{"formula": "CsCl-type NiAl bicrystal with Ta-for-Al substitution at its Σ5 (310)[001] symmetric tilt boundary", "case": "solute coverage 1.29 atoms/nm²", "xc": "RPBE", "remark": "not checked against measurements", "energy of segregation from the same kind of site in bulk NiAl to the most stable site (negative if bound) [eV]": -0.40}